Computed values

With r2SCAN ΔSCF on r2SCAN+rVV10 geometries, we obtain for a surface Y atom (bonded to 5 O, and to O of the adsorbate; 1.4 Å below the adsorbate-free surface's top heavy atom; one of 3 alike) beside reacted HCOOH (split into CHO2 (on Y) and H (on O)) on bixbyite-phase Y₂O₃ (111) surface after fluorination (3.1 × 10¹⁴ bridging F atoms/cm²) (adsorbed at a surface density of 0.52 × 10¹⁴ per cm²) (remark: its lab check passed, but had no case like this; other products may be lower; less sure for a transition metal in a compound) a core-level Y 3d5/2 binding-energy shift (relative to the substrate's own line) of 0.58 eV, an initial-state part of the Y 3d5/2 shift (relative to the substrate's own line) of 0.49 eV and a final-state (screening) part of the Y 3d5/2 shift (relative to the substrate's own line) of 0.09 eV.